Calculated properties

We ran r2SCAN on Co4N (Pm-3m) (+2.4% biaxial strain in the (001) plane) and found that its lowest ω$_{opt}$(Γ) (< 0 if imaginary) is 105.7 cm^-1. We ran GAM on Sn$_{4}$Si$_{3}$C (No. 156) ((0001) plane strained biaxially by +1.5%) and found that its volume is 25.9 Å3/atom. When Pb$_{6}$S$_{5}$Te (No. 12) is calculated with rev-vdW-DF2 (remark: doubtful), the effective mass of electrons is 0.15 m_0. We ran HSE06 on Ca$_{4}$ZnO$_{5}$ (No. 79) (under +1.8% shear between [001] and [110]) and found that its lowest ω$_{opt}$(Γ) (< 0 if imaginary) is 99.32 cm^-1. When TiW$_{2}$O$_{8}$ (No. 164) is calculated with HSE06+D3, the calculated band gap is 3.96 eV. When Ca$_{3}$SnSe$_{4}$ (No. 123) (at a pressure of 0.5 GPa) is calculated with HSE06, the volume change is -0.951 %. We ran PBEsol+U on Na$_{6}$S$_{2}$Se (No. 139) and found that its lowest ω$_{opt}$(Γ) (< 0 if imaginary) is 79.93 cm^-1, its average ε$_{∞}$ is 3.694, its n$_{∞}$ (orientational average) is 1.922 and its Δn (n$_{e}$ − n$_{o}$) is 0.000. We ran r2SCAN on ZrGaAl$_{2}$ (No. 139) and found that its heat of formation is -0.53 eV per atom. We ran rev-vdW-DF2 on ordered In$_{0.2}$Al$_{0.8}$As$_{0.8}$Sb$_{0.2}$ (No. 160) and found that its calculated band gap is 0.51 eV. We ran HSE06 on HfZr$_{2}$Ru$_{3}$ (No. 123) and found that its density of states N(E) averaged over approximately E$_{F}$ ± 0.4 eV is 0.184 states/eV per atom. When LiZnBO$_{3}$ (No. 2) is calculated with r2SCAN (remark: without LO-TO splitting), the maximum zone-center phonon frequency (no LO-TO splitting) is 1288 cm^-1. We ran PET-OMAD-S (machine-learned potential) on GaAlB$_{3}$N$_{5}$ (No. 160) and found that its volume is 7.8 Å3/atom.